{"formula": "La(SO₄)Cl", "sg": "P2₁/c, no. 14", "xc": "r²SCAN", "volume [Å³/atom]": 15.7}